Within r2SCAN+rVV10, hexagonal CsRb₄NaBi₂ (space group P6̄m2, No. 187) is found to have a N_6s(E_F) of Bi in states/(eV·Bi atom) of 0.001 and a N_6p(E_F) of Bi in states/(eV·Bi atom) of 0.31.

Within r2SCAN, tetragonal Y₂MgZn₄Al₃ (space group P4̄m2, No. 115) is found to have a zz component of the Y electric-field-gradient tensor in its principal axis system of 4.01 ×10²¹ V/m², an asymmetry parameter η of the Y EFG tensor of 0.53, a zz component of the Mg electric-field-gradient tensor in its principal axis system of -0.51 ×10²¹ V/m², an asymmetry parameter η of the Mg EFG tensor of 0.00, an absolute value of the nuclear quadrupole coupling constant of magnesium of 2.45 MHz and a highest Mg NQR frequency of 0.735 MHz.

trigonal BaMnRuO₆ (space group P312, No. 149) was studied in r2SCAN+U, where its hole effective mass m_h* in the (001) plane equals 0.76 m_e and its m_h* along c equals 4.1 m_e.

orthorhombic CH₄AgClN₂S (space group Pbca, No. 61) was studied in r2SCAN+rVV10, where its first-neighbor distance r(N–H) equals 1.01 Å, its first-neighbor distance r(C–N) equals 1.32 Å, its first-neighbor distance r(C–S) equals 1.73 Å, its first-neighbor distance r(H–Cl) equals 2.30 Å and its first-neighbor distance r(Ag–S) equals 2.50 Å.